DFT results

Compound	System	Theory	Remark	Surface work function in the presence of the adsorbate [eV]
bare W(110)	reacted CO2 (split into CO (on W) and O (on W)), coverage 0.88 per nm²	r2SCAN on r2SCAN+rVV10 geometries	other products may be lower	5.09
bare NiSi(010), in the setting Pnma, whose b is the shortest axis	reacted ZnMe2 (split into CH3Zn (on Ni and Si) and CH3 (on Si)), coverage 0.89 per nm²	r2SCAN on r2SCAN+rVV10 geometries	the thin slab distorts; the surface is metastable, as it has a lower form; other products may be lower	4.49
bare NiAl(110)	reacted CF3 (split into CF2 (on Ni) and F (on Al)), coverage 1.08 per nm²	r2SCAN on r2SCAN+rVV10 geometries	other products may be lower	5.11
bare RuAl(110)	reacted NbCl5 (split into Cl3Nb (on Al and Ru) and 2 × Cl (on Al and Ru)), coverage 1.00 per nm²	r2SCAN on r2SCAN+rVV10 geometries	other products may be lower	5.14
bare Cu(111)	intact adsorbed hexafluoroacetylacetone (enol), coverage 1.14 per nm²	r2SCAN on r2SCAN+rVV10 geometries	-	5.22
Ir(111)-(2×2) with 0.25 ML of O in fcc sites	reacted HI (split into I (on Ir) and H (on O)), at a coverage of 0.98/nm²	r2SCAN on r2SCAN+rVV10 geometries	other products may be lower	5.18
bare CoSi2(111), ending in a Si-Co-Si trilayer	intact adsorbed CH3, coverage 0.91 per nm²	r2SCAN on r2SCAN+rVV10 geometries	-	5.02
Ru(0001), with a quarter layer of O in hcp hollows (2×2)	intact adsorbed SiH3(NiPr2), coverage 0.99 per nm²	r2SCAN on r2SCAN+rVV10 geometries	at best metastable, as a reacted form is lower	4.24